Simulation summary

SrNiCu2(11-20) surface (R-3m, No. 166), film thickness 4.1 Å by PBEsol -> surface energy 1.24 J/m2
Ba4PBiO (I4mm), (100) surface, 10.2 Å film by HSE06 (remark: doubtful: it includes the strain energy of another functional's geometry) -> surface energy 0.44 J/m2
HfPdCuGa(110) surface (F-43m, No. 216), film thickness 8.8 Å by PBEsol -> surface energy 1.78 J/m2
LaNi4Si2(101) surface (I4/mcm, No. 140), film thickness 7.7 Å by PET-OMat-S (machine-learned potential) -> surface energy 1.45 J/m2